Calculated properties

At the r2SCAN+rVV10 level, a freestanding sheet of MoCu2Se4 (I-42m) (number of layers: 3) shows a calculated band gap of 1.06 eV. According to HSE06, a neutral Pt vacancy (13-fold site) in SrCaPt8B2 (P-31m) (36-atom cell, from the pure elements) (remark: doubtful: it includes the strain energy of another functional's geometry) has a formation energy of 1.99 eV. According to r2SCAN+rVV10, a freestanding sheet of h-boron nitride (1 monolayer) has an ionization energy of 6.04 eV. At the r2SCAN level, a neutral missing fluorine atom in VAgF6 (R-3) (32-atom supercell, referenced to the pure elements) shows a formation energy of 2.91 eV. According to r2SCAN, Co8Ti7Lu (Fd-3m) (two widely spaced dopants) (remark: doubtful) has a net spin moment of the cell of 13.3 μB. At the r2SCAN level, the (11-20) surface of RbBiF6 (R-3) (11.7 Å film) shows a mean distance to the nearest neighbour of 2.118 Å, a distance between the film's outermost nuclei of 10.81 Å and a shortest distance between two atoms of 1.993 Å. According to r2SCAN, the ZnCdMg2S4(0 1 0) surface (Cm) (6.0 Å thick layer) has an electron affinity of 3.19 eV. According to r2SCAN, the Ag2ScY3(1 1 0) surface (P4/mmm) (7.5 Å thick layer) has a mean distance to the nearest neighbour of 3.072 Å, a distance between the film's outermost nuclei of 5.339 Å and a shortest distance between two atoms of 3.025 Å. According to SevenNet-0 (machine-learned potential), Zn3AuCa (Cmcm) has a volume of 19.7 Å³ per atom. At the rVV10 level, a freestanding sheet of Bi2ScSbTe6 (Pm) (1 monolayer) shows a hole mass (harmonic mean over directions) of 0.652 m_e. At the rVV10 level, N substituting for Se in 1T-VSe2 (P-3m1) (1 in 18) shows a density of states within about 0.4 eV of the Fermi level of 0.665 states/eV per atom, a spin polarisation near the Fermi level of 20.43 %, a net spin moment of the cell of 5.473 μB and a largest spin moment on one atom of 0.992 μB. According to PBEsol, the InMgCa(0 0 1) surface (Pnma) (13.1 Å thick layer) has a work function of 3.21 eV.